We ran r2SCAN ΔSCF on a Zn atom (neighbours O at 1.91, 1.98, 2.07, 2.07 and 2.19 Å; nearest metal Zn at 2.83 Å) in amorphous In-Ga-Zn-O (In:Ga:Zn = 1:1:4) (defect-free, quenched sample 6) (remark: not checked against measurements; a learned potential made the glass) and found that its ΔBE(Zn 2p) relative to the Zn mean in the defect-free film is -0.55 eV.
When a Zn atom (neighbours O at 1.97, 1.98, 1.98 and 2.01 Å; nearest metal Zn at 2.90 Å; 3.42 Å from the defect) at interstitial H (charge +1; as a hydroxyl; nearest metals Zn at 2.3 Å, In at 2.5 Å, In at 2.6 Å, In at 2.8 Å and In at 2.9 Å) in non-crystalline In-Zn oxide of metal composition In:Zn = 1:2 is calculated with HSE06 ΔSCF on r2SCAN geometries (remark: not checked against measurements; a learned potential made the glass; without the cell's charged background, about 0.2 eV higher per unit of positive charge), the ΔBE(Zn 2p) relative to the Zn mean in the defect-free film is 0.09 eV.
We ran LAK ΔSCF on r2SCAN geometries on a metal with a share of the trapped electrons at an O vacancy holding one H (charge -1; with two electrons trapped on metals) in amorphous In-Ga-Zn-O (In:Ga:Zn = 1:3:6) (remark: not checked against measurements; a learned potential made the glass; without the cell's charged background, about 0.2 eV higher per unit of positive charge; most sites may ionize in a larger cell; some sites include a lasting rearrangement of the glass; most sites are probably less stable than at charge +1) and found that its Zn 2p core-level shift (CLS) averaged over 21 Zn sites and referenced to the mean Zn binding energy in the defect-free film is -0.17 eV, its minimum Zn 2p core-level binding-energy shift over 21 Zn sites (relative to the Zn mean in the defect-free film) is -0.84 eV and its E$_{b}$(Zn 2p, highest of 21 Zn sites) − E$_{b}$(Zn 2p, defect-free film mean) is 0.32 eV.
We ran LAK ΔSCF on r2SCAN geometries on a Zn atom (neighbours O at 1.93, 1.96 and 1.99 Å; H at 1.63 Å; nearest metal In at 3.12 Å; 1.63 Å from the defect) at an O vacancy holding two H (charge +2; as one H on metal and a hydroxyl; the missing O was bonded to 1 In, 1 Ga and 1 Zn; nearest metals Zn at 1.9 Å, Ga at 1.9 Å, In at 2.3 Å, Ga at 3.3 Å and In at 3.7 Å) in amorphous In-Ga-Zn-O (In:Ga:Zn = 3:2:1) (remark: not checked against measurements; a learned potential made the glass; without the cell's charged background, about 0.2 eV higher per unit of positive charge) and found that its ΔBE(Zn 2p) relative to the Zn mean in the defect-free film is 0.57 eV.
We ran HSE06 ΔSCF on a Zn atom (bonded to 4 O at 1.94 to 2.22 Å and 1 Cl at 2.43 Å; bonded to the added Cl; 0.2 Å into the amorphous InGaZnO4 from the interface) at an O vacancy with added Cl (charge +1; 2.5 Å into the amorphous InGaZnO4 from the interface) in a stack of a-SiO$_{2}$ on a-InGaZnO$_{4}$ (remark: atoms' shifts narrowly missed their lab check; one small model of the interface; includes a wider rearrangement of the stack) and found that its Zn 2p core-level shift with respect to the mean binding energy in the interior of a-InGaZnO$_{4}$ without the defect is 0.68 eV.
We ran HSE06 ΔSCF on a Zn atom (bonded to 3 O at 1.92 to 2.22 Å and 1 Ga at 2.45 Å; 1.6 Å from the defect's centre; 0.7 Å into the amorphous InGaZnO4 from the interface) at an O vacancy (charge 0; 0.2 Å into the amorphous InGaZnO4 from the interface) in a stack of amorphous Al2O3 on amorphous InGaZnO4 (remark: atoms' shifts narrowly missed their lab check; one small model of the interface) and found that its change in the same atom's Zn 2p binding energy on introducing the defect is -0.05 eV.
When Cl on S's site next to a vacancy of S in zinc-blende ZnS (F-43m) (charge +1, atom: Zn with 2 S at 2.47 Å, 1 Cl at 2.85 Å and 2 Zn at 2.85 Å, 1.5 Å from the defect) is calculated with PBEsol ΔSCF on r2SCAN geometries (remark: such values missed their lab check, which had only other elements), the binding-energy shift of the Zn 2p photoemission peak from its position in the defect-free material is 0.57 eV.
When a Zn atom (neighbours O at 1.89, 2.04 and 2.08 Å; H at 1.64 Å; nearest metal In at 2.79 Å; 1.64 Å from the defect) at interstitial H (charge -1; as H on metal; nearest metals Zn at 1.6 Å, In at 2.1 Å, In at 2.6 Å, In at 3.0 Å and In at 3.4 Å) in amorphous In-Ga-Zn-O (In:Ga:Zn = 2:1:2) is calculated with LAK ΔSCF on r2SCAN geometries (remark: not checked against measurements; a learned potential made the glass; usually not the lowest form at this charge; without the cell's charged background, about 0.2 eV higher per unit of positive charge), the ΔBE(Zn 2p) relative to the Zn mean in the defect-free film is -0.04 eV.
When a Zn atom (neighbours O at 1.92, 1.92 and 2.03 Å; H at 1.70 Å; nearest metal Ga at 2.96 Å; 1.7 Å from the defect) at an O vacancy holding one H (charge -1; as H on metal; the missing O was bonded to 2 In and 2 Zn; nearest metals Zn at 1.8 Å, Zn at 1.9 Å, In at 2.4 Å, In at 3.1 Å and Zn at 3.5 Å) in amorphous In-Ga-Zn-O (In:Ga:Zn = 2:1:3) is calculated with LAK ΔSCF on r2SCAN geometries (remark: not checked against measurements; a learned potential made the glass; the structure isn't a minimum in HSE06; it may ionize in a larger cell; metals trap two of the electrons, and in HSE06 such forms are almost never as stable as charge +1; without the cell's charged background, about 0.2 eV higher per unit of positive charge), the ΔBE(Zn 2p) relative to the Zn mean in the defect-free film is 0.26 eV.
We ran r2SCAN ΔSCF on a Zn atom (neighbours O at 1.91, 2.07, 2.21 and 2.24 Å; H at 1.68 Å; nearest metal Zn at 2.64 Å; 1.68 Å from the defect) at interstitial H (charge -1; as H on metal; nearest metals Zn at 1.7 Å, Zn at 1.7 Å, Ga at 2.6 Å, Ga at 3.0 Å and Zn at 3.4 Å) in amorphous Ga-Zn oxide (Ga:Zn = 1:1) (remark: not checked against measurements; a learned potential made the glass; the structure isn't a minimum in HSE06; usually not the lowest form at this charge; without the cell's charged background, about 0.2 eV higher per unit of positive charge) and found that its ΔBE(Zn 2p) relative to the Zn mean in the defect-free film is 0.19 eV.
We ran LAK ΔSCF on r2SCAN geometries on a metal with a share of the trapped electrons at interstitial H (charge -1; with two electrons trapped on metals) in non-crystalline In-Zn oxide of metal composition In:Zn = 1:5 (remark: not checked against measurements; a learned potential made the glass; without the cell's charged background, about 0.2 eV higher per unit of positive charge; most sites may ionize in a larger cell; some sites include a lasting rearrangement of the glass; most sites are probably less stable than at charge +1) and found that its Zn 2p core-level shift (CLS) averaged over 30 Zn sites and referenced to the mean Zn binding energy in the defect-free film is -0.05 eV, its minimum Zn 2p core-level binding-energy shift over 30 Zn sites (relative to the Zn mean in the defect-free film) is -0.59 eV, its E$_{b}$(Zn 2p, highest of 30 Zn sites) − E$_{b}$(Zn 2p, defect-free film mean) is 0.70 eV, its mean shift in Zn 2p core-electron binding energy (ΔCEBE) across the 6 sites whose first coordination shell is 2 O, measured from the Zn average in the defect-free film is 0.36 eV and its mean shift in Zn 2p core-electron binding energy (ΔCEBE) across the 24 sites whose first coordination shell is 3 O, measured from the Zn average in the defect-free film is -0.15 eV.
We ran HSE06 ΔSCF on r2SCAN geometries on a random atom in amorphous In-Ga-Zn-O (In:Ga:Zn = 5:1:3) (defect-free) (remark: not checked against measurements; a learned potential made the glass) and found that its Zn 2p BE shift vs. the defect-free film's Zn mean (highest of 12 sites) is 0.58 eV, its 1σ scatter in ΔE$_{B}$(Zn 2p) over 12 sites is 0.26 eV, its mean shift in Zn 2p core-electron binding energy (ΔCEBE) across the 9 sites whose first coordination shell is 4 O, measured from the Zn average in the defect-free film is -0.05 eV and its mean shift in Zn 2p core-electron binding energy (ΔCEBE) across the 3 sites whose first coordination shell is 5 O, measured from the Zn average in the defect-free film is -0.12 eV.
We ran LAK ΔSCF on r2SCAN geometries on a Zn atom (neighbours O at 1.94, 1.95 and 2.01 Å; H at 1.66 Å; nearest metal In at 2.94 Å; 1.66 Å from the defect) at an O vacancy with one H 4.4 Å away (charge -1; as H on metal; the missing O was bonded to 2 In and 2 Zn; the metals nearest to the vacant site are In at 1.8 Å, In at 2.0 Å, Zn at 2.2 Å, Zn at 3.2 Å and In at 3.5 Å) in amorphous In-Zn oxide (In:Zn = 2:1) (remark: not checked against measurements; a learned potential made the glass; the structure isn't a minimum in HSE06; it may ionize in a larger cell; metals trap two of the electrons, and in HSE06 such forms are almost never as stable as charge +1; without the cell's charged background, about 0.2 eV higher per unit of positive charge) and found that its ΔBE(Zn 2p) relative to the Zn mean in the defect-free film is -0.07 eV.
When a Zn atom (with a share of the trapped electrons; neighbours O at 1.93, 1.98 and 2.08 Å; nearest metal Zn at 2.43 Å; 1.8 Å from the defect) at an O vacancy (charge 0; the missing O was bonded to 1 Ga and 3 Zn; nearest metals Zn at 1.4 Å, Zn at 1.8 Å, Zn at 1.8 Å, Ga at 3.2 Å and Zn at 3.2 Å) in amorphous Ga-Zn oxide (Ga:Zn = 1:2) is calculated with r2SCAN ΔSCF (remark: not checked against measurements; a learned potential made the glass; includes a lasting rearrangement of the glass), the ΔBE(Zn 2p) relative to the Zn mean in the defect-free film is -0.07 eV.
When a Zn atom (with a share of the trapped electrons; neighbours O at 2.00, 2.05 and 2.12 Å; nearest metal Zn at 2.61 Å; 1.41 Å from the defect) at an O vacancy (charge 0; the missing O was bonded to 1 Ga and 3 Zn; nearest metals Zn at 1.4 Å, Zn at 1.8 Å, Zn at 1.9 Å, Ga at 3.0 Å and Zn at 3.4 Å) in non-crystalline Ga-Zn oxide of metal composition Ga:Zn = 1:5 is calculated with LAK ΔSCF on r2SCAN geometries (remark: not checked against measurements; a learned potential made the glass; includes a lasting rearrangement of the glass), the ΔBE(Zn 2p) relative to the Zn mean in the defect-free film is -0.21 eV.
We ran HSE06 ΔSCF on a Zn atom (bonded to 3 O at 1.86 to 1.92 Å; 1.3 Å from the defect's centre; 1.5 Å into the amorphous In3GaZn2O8 from the interface) at an O vacancy with added 2 H (charge +4; 0.3 Å into the amorphous In3GaZn2O8 from the interface) in a stack of a-HfO$_{2}$ on a-In$_{3}$GaZn$_{2}$O$_{8}$ (remark: atoms' shifts narrowly missed their lab check; one small model of the interface; includes a wider rearrangement of the stack; the passivant doesn't stay bonded at the defect) and found that its Zn 2p core-level shift with respect to the mean binding energy in the interior of a-In$_{3}$GaZn$_{2}$O$_{8}$ without the defect is 1.65 eV.